Compound  Symmetry  System  Theory  Remark  Result
alpha-quartz SiO2  P3221  Ir on Si's site, charge 0, spin 3/2, about C1 symmetry, nucleus: Si with 4 O at 1.61 to 1.62 Å, 3.18 Å from the atom with the most spin  r2SCAN on HSE06 geometries  -  net spin on the atom (in its Voronoi cell) 0.009 electrons
Si  -  carbon-carbon pair (C_{Si}–C_{i}), charge -1, spin 1/2, about C2v symmetry, nucleus: Si with 4 Si at 2.34 to 2.36 Å, 5.49 Å from the atom with the most spin, mean of 4 alike  PBEsol on HSE06 geometries  -  net spin on the atom (in its Voronoi cell) 0.009 electrons
monoclinic HfO2  P21/c, #14  fluorine-vacancy pair (F_{O}–V_{O}), charge -2, spin 1/2, on the O site with 4 Hf at a mean 2.20 Å and the O site with 3 Hf at a mean 2.08 Å, about C1 symmetry, nucleus: Hf with 6 O at 2.06 to 2.27 Å, 3.3 Å from the atom with the most spin  PBEsol on HSE06 geometries  -  net spin on the atom (in its Voronoi cell) 0.081 electrons
InGaZnO4  P2/m, #10  silicon-zinc pair (Si_{Ga}–Zn_{Ga}), Ga and Zn ordered in rows, charge +1, spin 1/2, about C1 symmetry, nucleus: Si with 4 O at 1.64 to 1.68 Å, part of the defect, 5.18 Å from the atom with the most spin  PBEsol on HSE06 geometries  -  net spin on the atom (in its Voronoi cell) 0.000 electrons
4H-SiC  -  copper-on-silicon substitution (Cu_{Si}), 4H polytype, charge -2, spin 1/2, on the hexagonal site of Si, about Cs symmetry, nucleus: Si with 4 C at 1.81 to 1.91 Å, 3.08 Å from the atom with the most spin, mean of 2 alike  r2SCAN on HSE06 geometries  -  net spin on the atom (in its Voronoi cell) 0.004 electrons
HfZrO4  Pc  La on Zr's site, polar orthorhombic phase, Hf and Zr in alternate (001) planes, charge +1, spin 1, about C1 symmetry, nucleus: Hf with 7 O at 2.02 to 2.27 Å, 7.73 Å from the atom with the most spin  PBEsol on HSE06 geometries  a lower, rearranged state exists; the defect's images may have set the spin's place  net spin on the atom (in its Voronoi cell) 0.007 electrons
hexagonal La2O3  P-3m1, #164  vacancy-hydrogen pair (V_{O}–H_{i}), charge -2, spin 3/2, on the O site with 4 La at a mean 2.39 Å, about C3v symmetry, nucleus: La with 1 H at 2.33 Å and 6 O at 2.37 to 2.90 Å, 3.78 Å from the atom with the most spin, mean of 3 alike  HSE06 hybrid DFT  the ground state is unsure  net spin on the atom (in its Voronoi cell) 0.316 electrons; net s spin on the atom (in its PAW sphere) 0.006 electrons; net p spin on the atom (in its PAW sphere) 0.017 electrons; net d spin on the atom (in its PAW sphere) 0.123 electrons; net f spin on the atom (in its PAW sphere) 0.023 electrons
β-Si3N4  -  oxygen-oxygen pair (O_{N}–O_{i}), charge 0, spin 1/2, on the N site with 3 Si at a mean 1.73 Å, about Cs symmetry, nucleus: Si with 4 N at 1.71 to 1.77 Å, 2.92 Å from the atom with the most spin, mean of 2 alike  HSE06 hybrid DFT  -  net spin on the atom (in its Voronoi cell) 0.001 electrons; net s spin on the atom (in its PAW sphere) -0.001 electrons; net p spin on the atom (in its PAW sphere) -0.002 electrons; net d spin on the atom (in its PAW sphere) 0.002 electrons
anatase TiO2  I41/amd  N on O's site, charge 0, spin 1/2, about C2v symmetry, nucleus: O with 3 Ti at 1.92 to 1.99 Å, 3.12 Å from the atom with the most spin, mean of 2 alike  r2SCAN on HSE06 geometries  this charge is never the stable one  net spin on the atom (in its Voronoi cell) 0.011 electrons
AlN  -  boron-vacancy pair (B_{Al}–V_{Al}), charge 0, spin 3/2, about C1 symmetry, nucleus: Al with 4 N at 1.86 to 1.91 Å, 5.28 Å from the atom with the most spin  r2SCAN on HSE06 geometries  -  net spin on the atom (in its Voronoi cell) -0.002 electrons
ZnO  -  copper-vacancy pair (Cu_{Zn}–V_{Zn}), charge -2, spin 1/2, about Cs symmetry, nucleus: Cu with 4 O at 1.82 to 2.08 Å, part of the defect and with the most spin  HSE06 hybrid DFT  -  net spin on the atom (in its Voronoi cell) 0.762 electrons; net s spin on the atom (in its PAW sphere) 0.018 electrons; net p spin on the atom (in its PAW sphere) 0.005 electrons; net d spin on the atom (in its PAW sphere) 0.729 electrons
sinoite (Si2N2O)  -  iron-on-silicon substitution (Fe_{Si}), charge -2, spin 2, about C1 symmetry, nucleus: Si with 1 O at 1.56 Å and 3 N at 1.74 to 1.75 Å, 3.13 Å from the atom with the most spin  r2SCAN on HSE06 geometries  -  net spin on the atom (in its Voronoi cell) 0.012 electrons